When monoclinic ZnCu<sub>2</sub>(100) (C2/m, no. 12) (15.7 Å film) is calculated with DFT (LDA) (remark: doubtful: it includes the strain energy of another functional's geometry), the surface energy is 1.74 J/m². When a (111)-oriented slab of Au (about 12 Å thick, with Ni for the outermost Au) is calculated with DFT-PBEsol, the density of states within about 0.2 eV of the Fermi level is 1.616 states/eV per atom, the spin polarisation near the Fermi level is -76.56 % and the largest spin moment on one atom is 0.648 μB. When tetragonal InAlK<sub>2</sub>Te<sub>4</sub> (I-42m, no. 121) is calculated with DFT (r2SCAN), the energy of formation is -0.93 eV per atom. We ran PET-OMAD-S (machine-learned potential) on trigonal ZrCu<sub>2</sub>P<sub>2</sub>(0001) (P-3m1, no. 164) (18.2 Å film) and found that its surface energy is 0.81 J/m².